Calculated properties

crystal  symmetry  case  method  remark  result
Si segregant at the N-terminated Cu(111)/TiN(111) coincidence interface  -  one impurity atom per 0.66 nm², near-coincidence match of 4:3 surface cells, in-plane rotation 30°, misfit accommodated by straining TiN -2.4% and -2.4%  DFT (r2SCAN)  not checked against measurements; an idealized interface, with no sites tried inside the TiN  surface segregation energy, substitutional solute in bulk Cu to the TiN fracture surface, negative if bound -1.60 eV
amorphous SiO2 with 4.1 OH per nm²  -  etch step (*O)2SiF2 + HF(g) → (*O)SiF3 + *OH (HF breaking the Si-O back bond), at a site where one Si atom starts bonded to F at 1.58, F at 1.58, O at 1.59, O at 1.61 Å, 1.45 nm² cell  HSE06-D3(BJ)//r²SCAN+rVV10  r2SCAN+rVV10 missed its lab check on barriers; one patch of a glass that a learned potential made; one site of one small amorphous model; the surface is metastable, as it has a lower form  reaction barrier with respect to the adsorbed reactant 0.81 eV; transition-state energy relative to the separated reactants 0.56 eV; reverse activation barrier, Ea,rev 0.83 eV; overall energy barrier (largest energy rise from any state to any later state) 0.81 eV
hydroxylated (-111)-oriented monoclinic HfO2 surface with 2.3 × 10¹⁴ terminal and 2.3 × 10¹⁴ bridging OH per cm²  -  band of the bend of OH bonded to two Hf (the 2nd highest in wavenumber of 4 such; one mode per cell) at the reacting site after the step O-H* + SiMe3(NMe2) → O-SiMe3* + HNMe2, 1.3 nm² surface cell  rev-vdW-DF2  not checked against measurements; the product may have lower forms  per-cell infrared absorption intensity for light polarized normal to the surface 35 km/mol
decomposition of adsorbed Al(CH3)3Cl to adsorbed Al(CH3)2Cl and adsorbed CH3 on Al/Rh-terminated RhAl(110)  -  -  harmonic transition-state theory on optB88-vdW//rev-vdW-DF2  the same calculation in rev-vdW-DF2 missed its lab check on barriers  300 °C reverse rate constant per site at unit coverages, log10(k/s⁻¹) 6.2
gaseous SiMe2(NHMe)  -  name: dimethyl(methylamido)silicon  ωB97M-V without VV10//ωB97X-D3(BJ)  not checked against measurements  electronic contribution to the mean static polarizability 12.5 Å³
wurtzite AlN with B on 8.33% of the cation sites  -  (0001) film at -1% biaxial strain, one quasi-random Al44B4N48 cell  DFT-PBEsol  not checked against measurements  static dielectric constant perpendicular to c at fixed strain 8.39; ε33^S (static) 10.01
aqueous half-reaction [CrF3(H2O)3] + e⁻ ⇌ [CrF3(H2O)2]⁻ + H2O  -  -  ωB97M-V/SMD//B3LYP-D4 with 12 explicit outer waters  the method's mean absolute error on like measurements is 0.19 V  standard electrode potential vs SHE -0.91 V
elementary step *N(CH3)2 → *CH3NCH2 + *H on the Si/Ti-terminated (131) facet of TiSi2 (C54 structure, a < b < c)  -  -  harmonic transition-state theory on rev-vdW-DF2  this method missed its lab check on barriers  log10 of the forward rate constant in s⁻¹ at 200 °C 1.3; log10 of the forward rate constant in s⁻¹ at 300 °C 3.1; log10 of the forward rate constant in s⁻¹ at 400 °C 4.3; 300 °C reverse rate constant per site at unit coverages, log10(k/s⁻¹) 4.0
Ir  Fm-3m  substitutional Rh (Ir site) at the 1/2⟨110⟩ dislocation of 60° character, 1/2⟨110⟩(111) slip system, dislocation line along ⟨110⟩, one defect every 8.1 Å along the dislocation  DFT-PBEsol  -  shortest interatomic distance to Rh at the core 2.58 angstrom; net charge of Rh at the dislocation core from Löwdin population analysis 0.12 e; core-centre distance of the minimum-energy site 6.2 angstrom; excess Voronoi volume of its most stable site in the clean dislocation core -1.8 %
Au single atom on defective free-standing 1H-MoS2 monolayer with one missing Mo atom  -  -  r²SCAN+rVV10  not checked against measurements; leaving the opening costs more  Eb for penetration through the sheet, from the landing site 0.07 eV; ΔE‡ for passage through the sheet from the most stable site 0.25 eV
a shorted capacitor of polar (Pca21) Hf0.5Zr0.5O2 (111) between Ru(0001) electrodes  -  6 cation planes thick, ordered alloy, hcp Ru strained to fit the film, abrupt single-domain model, polarization counted from cubic fluorite, with 1/2 O added for each outermost cation at its top interface, polarized toward the top interface  RPBE on r²SCAN+rVV10 geometries  the same calculation in HSE06 missed its lab check  electron barrier Φe at the interface with negative bound polarization charge 1.69 eV; φBn at the interface where P points from the film into the electrode 2.19 eV; EF − EV at the interface that the polarisation points away from 2.45 eV; p-type Schottky barrier with polarisation pointing towards the interface 1.96 eV
Al3Sc  Pm-3m  copper on a scandium site at an antiphase domain boundary lying on (111), 1/2[1-10] translation across the fault plane  RPBE on rescaled r²SCAN geometries (VASP)  not checked against measurements; the reference site may not be converged; a lower structure may be missing  E_seg at the site nearest the fault plane, negative for binding -0.565 eV
RuCl4* dissociation to RuCl3* + Cl* at the (0001) surface of ruthenium  -  -  harmonic transition-state theory on rev-vdW-DF2  this method missed its lab check on barriers; it probably has a faster way to split; further bonds break past the saddle  log10 of the forward rate constant in s⁻¹ at 200 °C 10.5; log10 of the forward rate constant in s⁻¹ at 300 °C 11.0; log10 of the forward rate constant in s⁻¹ at 400 °C 11.3; 300 °C reverse rate constant per site at unit coverages, log10(k/s⁻¹) 9.2; log10 γ at 300 °C, γ = reaction probability per gas-surface collision 0.0
the gas-phase dissociative ionization e⁻ + SnCl3(SMe) → SnCl2(SMe) + Cl⁺ + 2 e⁻  -  -  PBE0-D3(BJ)//ωB97X-D3(BJ)  not checked against measurements  thermochemical threshold Eth(0 K) 16.47 eV
dissociative attachment of a free electron to CBr2 (gas phase, products CBr⁻ and Br)  -  -  ωB97M-V//ωB97X-D3(BJ)  not checked against measurements  thermochemical threshold Eth(0 K) 1.18 eV
the gas-phase dissociative ionization e⁻ + MoF6 → MoF5 + F⁺ + 2 e⁻  -  -  CCSD(T)//ωB97X-D3(BJ)  not checked against measurements; some of this molecule's thresholds have a large triples correction  thermochemical threshold Eth(0 K) 21.03 eV